With r2SCAN, we obtain for Ag2Ga7 in P-31m, trigonal a number of electrons in occupied 4d states per Ag atom of 9.7, an occupied Ag 4d band center relative to the Fermi level of -5.45 eV, a number of electrons in occupied 4s states per Ga atom of 1.2, an occupied Ga 4s band center relative to the Fermi level of -5.64 eV, a number of electrons in occupied 4p states per Ga atom of 2.0 and an occupied Ga 4p band center relative to the Fermi level of -4.36 eV.
Calculations on BaNi2S3 in Cmcm, orthorhombic with r2SCAN yield a number of electrons in occupied 5p states per Ba atom of 6.0, a DOS-weighted average of E − E_VBM over occupied Ba 5p states of -13.08 eV, a number of electrons in occupied 3d states per Ni atom of 8.6, a DOS-weighted average of E − E_VBM over occupied Ni 3d states of -2.56 eV, a number of electrons in occupied 3p states per S atom of 4.9 and a DOS-weighted average of E − E_VBM over occupied S 3p states of -3.52 eV.
Calculations on SrRhIrGe2 in P4/nmm, tetragonal with r2SCAN yield a number of electrons in occupied 4d states per Rh atom of 8.5, an occupied Rh 4d band center relative to the Fermi level of -2.79 eV, a number of electrons in occupied 5d states per Ir atom of 8.2, an occupied Ir 5d band center relative to the Fermi level of -2.87 eV, a number of electrons in occupied 4s states per Ge atom of 1.5 and an occupied Ge 4s band center relative to the Fermi level of -9.22 eV.
With r2SCAN+rVV10, we obtain for Hg6TiAs4Cl7 in Pa-3, cubic a number of electrons in occupied 3p states per Cl atom of 5.6 and a DOS-weighted average of E − E_VBM over occupied Cl 3p states of -3.70 eV.
Calculations on Ca3RhIn2 in C2/c with r2SCAN yield a number of electrons in occupied 4d states per Rh atom of 8.8, an occupied Rh 4d band center relative to the Fermi level of -1.98 eV, a number of electrons in occupied 5s states per In atom of 1.4, an occupied In 5s band center relative to the Fermi level of -5.58 eV, a number of electrons in occupied 5p states per In atom of 2.9 and an occupied In 5p band center relative to the Fermi level of -1.80 eV.
Calculations on TlCa3I8 in R-3m, rhombohedral with r2SCAN+rVV10 yield a number of electrons in occupied 6s states per Tl atom of 1.7, an occupied Tl 6s band center relative to the Fermi level of -4.99 eV, a number of electrons in occupied 6p states per Tl atom of 1.3, a number of electrons in occupied 5p states per I atom of 5.5 and an occupied I 5p band center relative to the Fermi level of -2.07 eV.
With r2SCAN+rVV10, we obtain for Rb6I2BrCl3 in C2/m, monoclinic a number of electrons in occupied 4p states per Rb atom of 6.0, a DOS-weighted average of E − E_VBM over occupied Rb 4p states of -9.35 eV, a number of electrons in occupied 5p states per I atom of 5.7, a DOS-weighted average of E − E_VBM over occupied I 5p states of -0.44 eV, a number of electrons in occupied 4p states per Br atom of 5.8 and a DOS-weighted average of E − E_VBM over occupied Br 4p states of -0.90 eV.
With r2SCAN+rVV10, we obtain for C10H14CuN2O6Se in P-1, triclinic a number of electrons in occupied 2p states per C atom of 2.7, a DOS-weighted average of E − E_VBM over occupied C 2p states of -5.36 eV, a number of electrons in occupied 2p states per O atom of 5.0, a DOS-weighted average of E − E_VBM over occupied O 2p states of -3.56 eV, a number of electrons in occupied 4p states per Se atom of 2.2 and a DOS-weighted average of E − E_VBM over occupied Se 4p states of -4.95 eV.
With r2SCAN, we obtain for LaNi4Zn in F-43m, cubic a number of electrons in occupied 5d states per La atom of 3.0, an occupied La 5d band center relative to the Fermi level of -2.78 eV, a number of electrons in occupied 4f states per La atom of 0.3, an occupied La 4f band center relative to the Fermi level of -1.69 eV, a number of electrons in occupied 3d states per Ni atom of 8.9 and an occupied Ni 3d band center relative to the Fermi level of -1.65 eV.
With r2SCAN, we obtain for Cu2NiSnSe4 in P1 a number of electrons in occupied 3d states per Cu atom of 9.7, a DOS-weighted average of E − E_VBM over occupied Cu 3d states of -2.11 eV, a number of electrons in occupied 3d states per Ni atom of 8.6, a DOS-weighted average of E − E_VBM over occupied Ni 3d states of -2.58 eV, a number of electrons in occupied 5s states per Sn atom of 1.4 and a DOS-weighted average of E − E_VBM over occupied Sn 5s states of -8.27 eV.
Calculations on Ni2ZnAl in P4/mmm with r2SCAN yield a number of electrons in occupied 3d states per Ni atom of 9.0, an occupied Ni 3d band center relative to the Fermi level of -2.13 eV, a number of electrons in occupied 3d states per Zn atom of 10, an occupied Zn 3d band center relative to the Fermi level of -7.53 eV, a number of electrons in occupied 3p states per Al atom of 2.6 and an occupied Al 3p band center relative to the Fermi level of -4.52 eV.
With r2SCAN, we obtain for TiAu3Zn5 in P63/mcm a number of electrons in occupied 3d states per Ti atom of 3.1, an occupied Ti 3d band center relative to the Fermi level of -1.62 eV, a number of electrons in occupied 5d states per Au atom of 9.7, an occupied Au 5d band center relative to the Fermi level of -5.30 eV, a number of electrons in occupied 3d states per Zn atom of 10 and an occupied Zn 3d band center relative to the Fermi level of -7.81 eV.
Calculations on C16H22O14P4Pr2 in P-1 with r2SCAN+rVV10 yield a number of electrons in occupied 3p states per P atom of 1.3, a DOS-weighted average of E − E_VBM over occupied P 3p states of -5.67 eV, a number of electrons in occupied 2p states per O atom of 5.0 and a DOS-weighted average of E − E_VBM over occupied O 2p states of -3.50 eV.
Calculations on BaPd2Ga3 in Cmcm with r2SCAN yield a number of electrons in occupied 4p states per Ga atom of 2.3 and an occupied Ga 4p band center relative to the Fermi level of -3.05 eV.
With r2SCAN, we obtain for K2Rh3S4 in Fmmm, orthorhombic a number of electrons in occupied 3p states per K atom of 6.0, a DOS-weighted average of E − E_VBM over occupied K 3p states of -14.43 eV, a number of electrons in occupied 4d states per Rh atom of 8.0, a DOS-weighted average of E − E_VBM over occupied Rh 4d states of -2.62 eV, a number of electrons in occupied 3p states per S atom of 4.6 and a DOS-weighted average of E − E_VBM over occupied S 3p states of -3.89 eV.
With r2SCAN+rVV10, we obtain for NaInSeS in I212121, orthorhombic a number of electrons in occupied 5s states per In atom of 1.0, a DOS-weighted average of E − E_VBM over occupied In 5s states of -5.76 eV, a number of electrons in occupied 5p states per In atom of 1.6, a number of electrons in occupied 4p states per Se atom of 4.8, a DOS-weighted average of E − E_VBM over occupied Se 4p states of -1.43 eV and a number of electrons in occupied 3p states per S atom of 4.9.
With r2SCAN, we obtain for Zr3RhPdAuZn3 in P-6, hexagonal a number of electrons in occupied 5d states per Au atom of 9.6, an occupied Au 5d band center relative to the Fermi level of -5.31 eV, a number of electrons in occupied 3d states per Zn atom of 9.9 and an occupied Zn 3d band center relative to the Fermi level of -7.32 eV.
With r2SCAN, we obtain for Pa3P4 in I-43d, cubic a number of electrons in occupied 6d states per Pa atom of 3.0, a number of electrons in occupied 5f states per Pa atom of 1.7, an occupied Pa 5f band center relative to the Fermi level of -1.51 eV, a number of electrons in occupied 3p states per P atom of 3.3 and an occupied P 3p band center relative to the Fermi level of -3.22 eV.
With r2SCAN+rVV10, we obtain for Sn2OF2 in C2/m a number of electrons in occupied 5s states per Sn atom of 1.6, a DOS-weighted average of E − E_VBM over occupied Sn 5s states of -4.22 eV, a number of electrons in occupied 5p states per Sn atom of 1.1, a DOS-weighted average of E − E_VBM over occupied Sn 5p states of -3.58 eV, a number of electrons in occupied 2p states per O atom of 5.0 and a DOS-weighted average of E − E_VBM over occupied O 2p states of -3.71 eV.
Calculations on ZrTi4In in Cmmm, orthorhombic with r2SCAN yield a number of electrons in occupied 4d states per Zr atom of 3.3, an occupied Zr 4d band center relative to the Fermi level of -1.43 eV, a number of electrons in occupied 3d states per Ti atom of 2.9, an occupied Ti 3d band center relative to the Fermi level of -1.19 eV, a number of electrons in occupied 5s states per In atom of 1.2 and an occupied In 5s band center relative to the Fermi level of -6.26 eV.
Calculations on MnSbO in P4/nmm, tetragonal with r2SCAN+rVV10 yield a number of electrons in occupied 3d states per Mn atom of 5.2, an occupied Mn 3d band center relative to the Fermi level of -3.59 eV, a number of electrons in occupied 5s states per Sb atom of 1.7, an occupied Sb 5s band center relative to the Fermi level of -9.28 eV, a number of electrons in occupied 5p states per Sb atom of 3.3 and an occupied Sb 5p band center relative to the Fermi level of -2.97 eV.
Calculations on LaY3Mg6 in P21/m, monoclinic with r2SCAN yield a number of electrons in occupied 5d states per La atom of 3.1, an occupied La 5d band center relative to the Fermi level of -1.19 eV, a number of electrons in occupied 4f states per La atom of 0.1, an occupied La 4f band center relative to the Fermi level of -0.64 eV, a number of electrons in occupied 4d states per Y atom of 2.6 and an occupied Y 4d band center relative to the Fermi level of -1.11 eV.
With r2SCAN, we obtain for NbNiRh in Amm2, orthorhombic a number of electrons in occupied 4d states per Nb atom of 4.2, an occupied Nb 4d band center relative to the Fermi level of -3.08 eV, a number of electrons in occupied 3d states per Ni atom of 8.8, an occupied Ni 3d band center relative to the Fermi level of -2.08 eV, a number of electrons in occupied 4d states per Rh atom of 8.2 and an occupied Rh 4d band center relative to the Fermi level of -3.27 eV.
Calculations on CaPbHgCl6 in P-31c, trigonal with r2SCAN+rVV10 yield a number of electrons in occupied 6s states per Pb atom of 2.0, a DOS-weighted average of E − E_VBM over occupied Pb 6s states of -5.96 eV, a number of electrons in occupied 6p states per Pb atom of 1.2, a number of electrons in occupied 5d states per Hg atom of 10, a DOS-weighted average of E − E_VBM over occupied Hg 5d states of -5.39 eV and a number of electrons in occupied 3p states per Cl atom of 5.6.